First-principles data

Task: estimate the Boltzmann equation in r2SCAN+rVV10 result for Si₄BC₄P (R3m, no. 160) (temperature: 300, grain: 20).
Answer: mean κ_lat at T = 300 K obtained by solving the phonon Boltzmann equation with r2SCAN force constants 321.69 W m⁻¹ K⁻¹, 300 K lattice thermal conductivity (LTC) in the lowest-κ direction from r2SCAN Boltzmann transport calculations 233.97 W m⁻¹ K⁻¹, κ_L,max/κ_L,min at 300 K (r2SCAN, BTE) 1.56, mean relative phonon linewidth at 300 K (BTE, r2SCAN) 0.13 %, relative coherence contribution to the lattice thermal conductivity at 300 K (BTE, r2SCAN) 0.16 % and mean phonon thermal conductivity κ_ph at 300 K and 20 nm grain size calculated using r2SCAN with van der Waals corrections 28.78 W m⁻¹ K⁻¹

Task: estimate the Boltzmann equation in r2SCAN+rVV10 result for ScSeBr (Pmmn) (temperature: 300).
Answer: mean κ_lat at T = 300 K obtained by solving the phonon Boltzmann equation with r2SCAN force constants 4.94 W m⁻¹ K⁻¹, 300 K lattice thermal conductivity (LTC) in the lowest-κ direction from r2SCAN Boltzmann transport calculations 0.72 W m⁻¹ K⁻¹, lattice thermal conductivity anisotropy κ_max/κ_min at 300 K (dispersion-corrected r2SCAN) 11.5, mean phonon Γ/ω (r2SCAN+vdW, 300 K) 1.7 % and relative coherence contribution to the lattice thermal conductivity at 300 K (BTE, r2SCAN) 2.08 %

Task: estimate the Boltzmann equation in r2SCAN+rVV10 result for Hg₂CdZnSe₄ (P-42m, no. 111) (temperature: 300).
Answer: mean κ_lat at T = 300 K obtained by solving the phonon Boltzmann equation with r2SCAN force constants 0.73 W m⁻¹ K⁻¹, 300 K lattice thermal conductivity (LTC) in the lowest-κ direction from r2SCAN Boltzmann transport calculations 0.55 W m⁻¹ K⁻¹, κ_L,max/κ_L,min at 300 K (r2SCAN, BTE) 1.51, mean phonon Γ/ω (r2SCAN+vdW, 300 K) 5.5 % and relative coherence contribution to the lattice thermal conductivity at 300 K (BTE, r2SCAN) 14.93 %

Task: estimate the Boltzmann equation in r2SCAN result for LuAgMgTe₃ (P6₃mc, no. 186) (temperature: 300).
Answer: mean κ_lat at T = 300 K obtained by solving the phonon Boltzmann equation with r2SCAN force constants 1.00 W m⁻¹ K⁻¹, 300 K lattice thermal conductivity (LTC) in the lowest-κ direction from r2SCAN Boltzmann transport calculations 0.69 W m⁻¹ K⁻¹, κ_L,max/κ_L,min at 300 K (r2SCAN, BTE) 1.67, mean relative phonon linewidth at 300 K (BTE, r2SCAN) 7.66 % and relative coherence contribution to the lattice thermal conductivity at 300 K (BTE, r2SCAN) 11.99 %

Q: What does Boltzmann equation in r2SCAN give for BeAl₂SiN₄ (I-4, no. 82) (temperature: 300, grain: 20)?
A: The mean κ_lat at T = 300 K obtained by solving the phonon Boltzmann equation with r2SCAN force constants is 131.21 W m⁻¹ K⁻¹, the 300 K lattice thermal conductivity (LTC) in the lowest-κ direction from r2SCAN Boltzmann transport calculations is 123.28 W m⁻¹ K⁻¹, the κ_L,max/κ_L,min at 300 K (r2SCAN, BTE) is 1.10, the mean relative phonon linewidth at 300 K (BTE, r2SCAN) is 0.20 %, the relative coherence contribution to the lattice thermal conductivity at 300 K (BTE, r2SCAN) is 0.09 % and the r2SCAN orientationally averaged lattice thermal conductivity κ_lat for 20 nm grains at 300 K is 20.5 W m⁻¹ K⁻¹.

Task: estimate the Boltzmann equation in r2SCAN result for magnesium orthogermanate (Mg₂GeO₄) (Fd-3m, no. 227) (temperature: 300).
Answer: mean κ_lat at T = 300 K obtained by solving the phonon Boltzmann equation with r2SCAN force constants 34.37 W m⁻¹ K⁻¹, κ_lat along the lowest-conductivity axis (T = 300 K, r²SCAN) 34.4 W m⁻¹ K⁻¹, κ_L,max/κ_L,min at 300 K (r2SCAN, BTE) 1.00, mean relative phonon linewidth at 300 K (BTE, r2SCAN) 0.76 % and relative coherence contribution to the lattice thermal conductivity at 300 K (BTE, r2SCAN) 1.98 %

Task: estimate the Boltzmann equation in r2SCAN+rVV10 result for HgIn₂Te₄ (P-42m, no. 111) (temperature: 300).
Answer: mean κ_lat at T = 300 K obtained by solving the phonon Boltzmann equation with r2SCAN force constants 1.73 W m⁻¹ K⁻¹, 300 K lattice thermal conductivity (LTC) in the lowest-κ direction from r2SCAN Boltzmann transport calculations 1.42 W m⁻¹ K⁻¹, κ_L,max/κ_L,min at 300 K (r2SCAN, BTE) 1.32, mean relative phonon linewidth at 300 K (BTE, r2SCAN) 1.87 % and relative coherence contribution to the lattice thermal conductivity at 300 K (BTE, r2SCAN) 3.31 %

Q: What does Boltzmann equation in r2SCAN give for ZrPtPb (F-43m, no. 216) (temperature: 300)?
A: The mean κ_lat at T = 300 K obtained by solving the phonon Boltzmann equation with r2SCAN force constants is 10.84 W m⁻¹ K⁻¹, the 300 K lattice thermal conductivity (LTC) in the lowest-κ direction from r2SCAN Boltzmann transport calculations is 10.84 W m⁻¹ K⁻¹, the κ_L,max/κ_L,min at 300 K (r2SCAN, BTE) is 1.00, the mean relative phonon linewidth at 300 K (BTE, r2SCAN) is 0.60 % and the relative coherence contribution to the lattice thermal conductivity at 300 K (BTE, r2SCAN) is 0.35 %.

Q: What does Boltzmann equation in r2SCAN+rVV10 give for Zr₇I₆Br₈ (R3, no. 146) (temperature: 300)?
A: The mean κ_lat at T = 300 K obtained by solving the phonon Boltzmann equation with r2SCAN force constants is 7.25 W m⁻¹ K⁻¹, the 300 K lattice thermal conductivity (LTC) in the lowest-κ direction from r2SCAN Boltzmann transport calculations is 1.13 W m⁻¹ K⁻¹, the κ_L,max/κ_L,min at 300 K (r2SCAN, BTE) is 9.09, the mean relative phonon linewidth at 300 K (BTE, r2SCAN) is 0.69 % and the relative coherence contribution to the lattice thermal conductivity at 300 K (BTE, r2SCAN) is 1.49 %.

Task: estimate the Boltzmann equation in r2SCAN result for InO (I4/mmm) (temperature: 300).
Answer: mean κ_lat at T = 300 K obtained by solving the phonon Boltzmann equation with r2SCAN force constants 23.49 W m⁻¹ K⁻¹, 300 K lattice thermal conductivity (LTC) in the lowest-κ direction from r2SCAN Boltzmann transport calculations 20.31 W m⁻¹ K⁻¹, κ_L,max/κ_L,min at 300 K (r2SCAN, BTE) 1.23, mean relative phonon linewidth at 300 K (BTE, r2SCAN) 1.86 % and relative coherence contribution to the lattice thermal conductivity at 300 K (BTE, r2SCAN) 1.23 %

Q: What does Boltzmann equation in r2SCAN+rVV10 give for PbCdSiS₄ (Fdd2, no. 43) (temperature: 300)?
A: The mean κ_lat at T = 300 K obtained by solving the phonon Boltzmann equation with r2SCAN force constants is 0.46 W m⁻¹ K⁻¹, the 300 K lattice thermal conductivity (LTC) in the lowest-κ direction from r2SCAN Boltzmann transport calculations is 0.44 W m⁻¹ K⁻¹, the κ_L,max/κ_L,min at 300 K (r2SCAN, BTE) is 1.18, the mean phonon Γ/ω (r2SCAN+vdW, 300 K) is 4.6 % and the wave-like tunneling fraction of the lattice thermal conductivity at 300 K from r2SCAN with van der Waals corrections is 43 %.

Q: What does Boltzmann equation in r2SCAN give for Cu₂Ta₃NbO₁₁ (Cc, no. 9) (temperature: 300)?
A: The mean κ_lat at T = 300 K obtained by solving the phonon Boltzmann equation with r2SCAN force constants is 2.12 W m⁻¹ K⁻¹, the mean relative phonon linewidth at 300 K (BTE, r2SCAN) is 3.13 % and the relative coherence contribution to the lattice thermal conductivity at 300 K (BTE, r2SCAN) is 33.24 %.

Task: estimate the Boltzmann equation in r2SCAN result for LaMnBiO (P4/nmm, no. 129) (temperature: 300) (remark: without scattering by spins).
Answer: mean κ_lat at T = 300 K obtained by solving the phonon Boltzmann equation with r2SCAN force constants 4.47 W m⁻¹ K⁻¹, κ_lat along the lowest-conductivity axis (T = 300 K, r²SCAN) 2.84 W m⁻¹ K⁻¹ and lattice thermal conductivity anisotropy κ_max/κ_min at 300 K (r2SCAN) 1.9

Q: What does Boltzmann equation in r2SCAN give for Al₂Si₂O₇ (C2/c, no. 15) (temperature: 300)?
A: The mean κ_lat at T = 300 K obtained by solving the phonon Boltzmann equation with r2SCAN force constants is 21.63 W m⁻¹ K⁻¹, the κ_lat along the lowest-conductivity axis (T = 300 K, r²SCAN) is 19.9 W m⁻¹ K⁻¹, the κ_L,max/κ_L,min at 300 K (r2SCAN, BTE) is 1.20, the mean relative phonon linewidth at 300 K (BTE, r2SCAN) is 0.74 % and the relative coherence contribution to the lattice thermal conductivity at 300 K (BTE, r2SCAN) is 2.51 %.

Q: What does Boltzmann equation in r2SCAN+rVV10 give for LiHfZrRh₂CuSn₂ (R3m, no. 160) (temperature: 300)?
A: The mean κ_lat at T = 300 K obtained by solving the phonon Boltzmann equation with r2SCAN force constants is 2.03 W m⁻¹ K⁻¹, the 300 K lattice thermal conductivity (LTC) in the lowest-κ direction from r2SCAN Boltzmann transport calculations is 1.96 W m⁻¹ K⁻¹, the κ_L,max/κ_L,min at 300 K (r2SCAN, BTE) is 1.10, the mean relative phonon linewidth at 300 K (BTE, r2SCAN) is 3.19 % and the relative coherence contribution to the lattice thermal conductivity at 300 K (BTE, r2SCAN) is 12.98 %.

Task: estimate the Boltzmann equation in r2SCAN result for Mg₂NbO₂F₃ (Pmn2₁, no. 31) (temperature: 300).
Answer: mean κ_lat at T = 300 K obtained by solving the phonon Boltzmann equation with r2SCAN force constants 14.65 W m⁻¹ K⁻¹, κ_lat along the lowest-conductivity axis (T = 300 K, r²SCAN) 4.10 W m⁻¹ K⁻¹, lattice thermal conductivity anisotropy κ_max/κ_min at 300 K (r2SCAN) 6, mean fractional phonon linewidth ⟨Γ/ω⟩ at T = 300 K from r²SCAN 1.0 % and relative coherence contribution to the lattice thermal conductivity at 300 K (BTE, r2SCAN) 2.70 %

Q: What does Boltzmann equation in r2SCAN give for layered lithium niobite (temperature: 300, grain: 20)?
A: The mean κ_lat at T = 300 K obtained by solving the phonon Boltzmann equation with r2SCAN force constants is 20.15 W m⁻¹ K⁻¹, the 300 K lattice thermal conductivity (LTC) in the lowest-κ direction from r2SCAN Boltzmann transport calculations is 5.45 W m⁻¹ K⁻¹, the κ_L,max/κ_L,min at 300 K (r2SCAN, BTE) is 5.05, the mean relative phonon linewidth at 300 K (BTE, r2SCAN) is 1.60 %, the relative coherence contribution to the lattice thermal conductivity at 300 K (BTE, r2SCAN) is 0.79 % and the r2SCAN orientationally averaged lattice thermal conductivity κ_lat for 20 nm grains at 300 K is 9.6 W m⁻¹ K⁻¹.

Q: What does Boltzmann equation in r2SCAN+rVV10 give for SbSe (P2₁/m, no. 11) (temperature: 300)?
A: The mean κ_lat at T = 300 K obtained by solving the phonon Boltzmann equation with r2SCAN force constants is 1.47 W m⁻¹ K⁻¹, the 300 K lattice thermal conductivity (LTC) in the lowest-κ direction from r2SCAN Boltzmann transport calculations is 0.58 W m⁻¹ K⁻¹, the κ_L,max/κ_L,min at 300 K (r2SCAN, BTE) is 4.89, the mean relative phonon linewidth at 300 K (BTE, r2SCAN) is 5.16 % and the relative coherence contribution to the lattice thermal conductivity at 300 K (BTE, r2SCAN) is 9.59 %.

Q: What does Boltzmann equation in r2SCAN give for IrPTe (Pca2₁, no. 29) (temperature: 300)?
A: The mean κ_lat at T = 300 K obtained by solving the phonon Boltzmann equation with r2SCAN force constants is 31.91 W m⁻¹ K⁻¹, the 300 K lattice thermal conductivity (LTC) in the lowest-κ direction from r2SCAN Boltzmann transport calculations is 28.51 W m⁻¹ K⁻¹, the κ_L,max/κ_L,min at 300 K (r2SCAN, BTE) is 1.22, the mean fractional phonon linewidth ⟨Γ/ω⟩ at T = 300 K from r²SCAN is 0.2 % and the relative coherence contribution to the lattice thermal conductivity at 300 K (BTE, r2SCAN) is 0.14 %.

Task: estimate the Boltzmann equation in r2SCAN+rVV10 result for cinnabar (mercuric sulfide) (P3₁21, no. 152) (temperature: 300).
Answer: mean κ_lat at T = 300 K obtained by solving the phonon Boltzmann equation with r2SCAN force constants 1.14 W m⁻¹ K⁻¹, 300 K lattice thermal conductivity (LTC) in the lowest-κ direction from r2SCAN Boltzmann transport calculations 0.97 W m⁻¹ K⁻¹, κ_L,max/κ_L,min at 300 K (r2SCAN, BTE) 1.55, mean relative phonon linewidth at 300 K (BTE, r2SCAN) 3.40 % and relative coherence contribution to the lattice thermal conductivity at 300 K (BTE, r2SCAN) 9.01 %

Task: estimate the Boltzmann equation in r2SCAN result for chalcopyrite zinc silicon nitride (temperature: 300, grain: 20).
Answer: mean κ_lat at T = 300 K obtained by solving the phonon Boltzmann equation with r2SCAN force constants 54.21 W m⁻¹ K⁻¹, 300 K lattice thermal conductivity (LTC) in the lowest-κ direction from r2SCAN Boltzmann transport calculations 52.38 W m⁻¹ K⁻¹, κ_L,max/κ_L,min at 300 K (r2SCAN, BTE) 1.11, mean relative phonon linewidth at 300 K (BTE, r2SCAN) 0.70 %, relative coherence contribution to the lattice thermal conductivity at 300 K (BTE, r2SCAN) 0.34 % and r2SCAN orientationally averaged lattice thermal conductivity κ_lat for 20 nm grains at 300 K 5.8 W m⁻¹ K⁻¹

Q: What does Boltzmann equation in r2SCAN give for calcite-type AlBO3 (R-3c) (temperature: 300)?
A: The mean κ_lat at T = 300 K obtained by solving the phonon Boltzmann equation with r2SCAN force constants is 45.07 W m⁻¹ K⁻¹, the 300 K lattice thermal conductivity (LTC) in the lowest-κ direction from r2SCAN Boltzmann transport calculations is 43.07 W m⁻¹ K⁻¹, the κ_L,max/κ_L,min at 300 K (r2SCAN, BTE) is 1.07, the mean relative phonon linewidth at 300 K (BTE, r2SCAN) is 0.54 % and the relative coherence contribution to the lattice thermal conductivity at 300 K (BTE, r2SCAN) is 0.99 %.

Q: What does Boltzmann equation in r2SCAN+rVV10 give for ZnInNS (R3m, no. 160) (temperature: 300, grain: 20)?
A: The mean κ_lat at T = 300 K obtained by solving the phonon Boltzmann equation with r2SCAN force constants is 28.65 W m⁻¹ K⁻¹, the 300 K lattice thermal conductivity (LTC) in the lowest-κ direction from r2SCAN Boltzmann transport calculations is 17.53 W m⁻¹ K⁻¹, the κ_L,max/κ_L,min at 300 K (r2SCAN, BTE) is 1.95, the mean relative phonon linewidth at 300 K (BTE, r2SCAN) is 0.71 %, the relative coherence contribution to the lattice thermal conductivity at 300 K (BTE, r2SCAN) is 0.48 % and the mean phonon thermal conductivity κ_ph at 300 K and 20 nm grain size calculated using r2SCAN with van der Waals corrections is 5.28 W m⁻¹ K⁻¹.

Q: What does Boltzmann equation in r2SCAN+rVV10 give for PbSn₃Se₄ (Pm, no. 6) (temperature: 300)?
A: The mean κ_lat at T = 300 K obtained by solving the phonon Boltzmann equation with r2SCAN force constants is 1.21 W m⁻¹ K⁻¹, the 300 K lattice thermal conductivity (LTC) in the lowest-κ direction from r2SCAN Boltzmann transport calculations is 0.61 W m⁻¹ K⁻¹, the κ_L,max/κ_L,min at 300 K (r2SCAN, BTE) is 3.16, the mean relative phonon linewidth at 300 K (BTE, r2SCAN) is 2.26 % and the relative coherence contribution to the lattice thermal conductivity at 300 K (BTE, r2SCAN) is 7.28 %.

Q: What does Boltzmann equation in r2SCAN give for HfZrO4 (I-4m2) (temperature: 300)?
A: The mean κ_lat at T = 300 K obtained by solving the phonon Boltzmann equation with r2SCAN force constants is 10.71 W m⁻¹ K⁻¹, the κ_lat along the lowest-conductivity axis (T = 300 K, r²SCAN) is 4.61 W m⁻¹ K⁻¹, the lattice thermal conductivity anisotropy κ_max/κ_min at 300 K (r2SCAN) is 3, the mean fractional phonon linewidth ⟨Γ/ω⟩ at T = 300 K from r²SCAN is 1.9 % and the relative coherence contribution to the lattice thermal conductivity at 300 K (BTE, r2SCAN) is 5.08 %.

Q: What does Boltzmann equation in r2SCAN give for La₆AgIn₃Te₁₄ (P3, no. 143) (temperature: 300)?
A: The mean κ_lat at T = 300 K obtained by solving the phonon Boltzmann equation with r2SCAN force constants is 0.50 W m⁻¹ K⁻¹, the 300 K lattice thermal conductivity (LTC) in the lowest-κ direction from r2SCAN Boltzmann transport calculations is 0.45 W m⁻¹ K⁻¹, the κ_L,max/κ_L,min at 300 K (r2SCAN, BTE) is 1.17, the mean fractional phonon linewidth ⟨Γ/ω⟩ at T = 300 K from r²SCAN is 3.0 % and the relative coherence contribution to the lattice thermal conductivity at 300 K (r2SCAN) is 29 %.

Task: estimate the Boltzmann equation in r2SCAN+rVV10 result for alpha-SnSe (Pnma) (temperature: 300).
Answer: mean κ_lat at T = 300 K obtained by solving the phonon Boltzmann equation with r2SCAN force constants 1.83 W m⁻¹ K⁻¹, 300 K lattice thermal conductivity (LTC) in the lowest-κ direction from r2SCAN Boltzmann transport calculations 1.05 W m⁻¹ K⁻¹, κ_L,max/κ_L,min at 300 K (r2SCAN, BTE) 2.56, mean relative phonon linewidth at 300 K (BTE, r2SCAN) 1.80 % and relative coherence contribution to the lattice thermal conductivity at 300 K (BTE, r2SCAN) 5.00 %
Measurements on it find a thermal conductivity of 0.02 W/(cm K) (orthorhombic distorted rock salt, 300 K).

Q: What does Boltzmann equation in r2SCAN give for CuGe₂O₅ (Pnma, no. 62) (temperature: 300) (remark: without scattering by spins)?
A: The mean κ_lat at T = 300 K obtained by solving the phonon Boltzmann equation with r2SCAN force constants is 4.58 W m⁻¹ K⁻¹, the κ_lat along the lowest-conductivity axis (T = 300 K, r²SCAN) is 1.74 W m⁻¹ K⁻¹ and the lattice thermal conductivity anisotropy κ_max/κ_min at 300 K (r2SCAN) is 4.9.

Q: What does Boltzmann equation in r2SCAN give for Rb₄NbInP₄ (I222, no. 23) (temperature: 300)?
A: The mean κ_lat at T = 300 K obtained by solving the phonon Boltzmann equation with r2SCAN force constants is 1.04 W m⁻¹ K⁻¹, the 300 K lattice thermal conductivity (LTC) in the lowest-κ direction from r2SCAN Boltzmann transport calculations is 0.49 W m⁻¹ K⁻¹, the κ_L,max/κ_L,min at 300 K (r2SCAN, BTE) is 3.78, the mean relative phonon linewidth at 300 K (BTE, r2SCAN) is 3.69 % and the relative coherence contribution to the lattice thermal conductivity at 300 K (BTE, r2SCAN) is 11.85 %.

Task: estimate the Boltzmann equation in r2SCAN result for ScAl₄N₅ (R3m, no. 160) (temperature: 300, grain: 20).
Answer: mean κ_lat at T = 300 K obtained by solving the phonon Boltzmann equation with r2SCAN force constants 99.38 W m⁻¹ K⁻¹, 300 K lattice thermal conductivity (LTC) in the lowest-κ direction from r2SCAN Boltzmann transport calculations 38.00 W m⁻¹ K⁻¹, κ_L,max/κ_L,min at 300 K (r2SCAN, BTE) 3.42, mean relative phonon linewidth at 300 K (BTE, r2SCAN) 0.30 %, relative coherence contribution to the lattice thermal conductivity at 300 K (BTE, r2SCAN) 0.00 % and r2SCAN orientationally averaged lattice thermal conductivity κ_lat for 20 nm grains at 300 K 22.8 W m⁻¹ K⁻¹

Q: What does Boltzmann equation in r2SCAN give for Tl₈Cd₃Zn₉Te₁₆ (P2, no. 3) (temperature: 300)?
A: The mean κ_lat at T = 300 K obtained by solving the phonon Boltzmann equation with r2SCAN force constants is 0.41 W m⁻¹ K⁻¹, the 300 K lattice thermal conductivity (LTC) in the lowest-κ direction from r2SCAN Boltzmann transport calculations is 0.38 W m⁻¹ K⁻¹, the κ_L,max/κ_L,min at 300 K (r2SCAN, BTE) is 1.14, the mean fractional phonon linewidth ⟨Γ/ω⟩ at T = 300 K from r²SCAN is 5.8 % and the relative coherence contribution to the lattice thermal conductivity at 300 K (r2SCAN) is 41 %.

Task: estimate the Boltzmann equation in r2SCAN result for beryllium silicate (Be₂SiO₄) (Pc, no. 7) (temperature: 300, grain: 20).
Answer: mean κ_lat at T = 300 K obtained by solving the phonon Boltzmann equation with r2SCAN force constants 78.78 W m⁻¹ K⁻¹, 300 K lattice thermal conductivity (LTC) in the lowest-κ direction from r2SCAN Boltzmann transport calculations 62.14 W m⁻¹ K⁻¹, κ_L,max/κ_L,min at 300 K (r2SCAN, BTE) 1.54, mean relative phonon linewidth at 300 K (BTE, r2SCAN) 0.33 %, relative coherence contribution to the lattice thermal conductivity at 300 K (BTE, r2SCAN) 0.23 % and r2SCAN orientationally averaged lattice thermal conductivity κ_lat for 20 nm grains at 300 K 14.1 W m⁻¹ K⁻¹